First-principles data

Within r2SCAN, Co₇Ni₂ (P-31m) is found to have a lowest energy change on exchanging the positions of two dissimilar atoms of -0.04 eV.
The (121) surface of Ba6Ag5 (Immm) was studied in r2SCAN, where its workfunction equals 2.32 eV.
GdCd7Zn8AsTe7Se8 (Cm) was studied in r2SCAN+rVV10, where its volume equals 28.1 Å³/atom.
Within r2SCAN, La₂IrO₄ (I4/mmm) (remark: the magnetic order is undecided) is found to have a net magnetization of 0.14 μB/atom.
Within r2SCAN+rVV10, the (001) surface plane of BiTa₆O₁₀(AsO₄)₅ (P-4) is found to have an ionization potential (semilocal DFT) of 9.87 eV and an electron affinity (semilocal DFT) of 7.91 eV.
Within r2SCAN, the (10-11) surface of Ga2O3 (P63/mmc) is found to have a γ_surf of 1.28 J m-2.
A neutral Ag vacancy in KNa2CuAg2As2 (C2/m) (Ag-rich) was studied in r2SCAN, where its defect formation enthalpy ΔH_f equals 0.98 eV.
Cs₂Ag (P-3m1) was studied in r2SCAN+rVV10, where its formation energy per atom equals 0.14 eV/atom.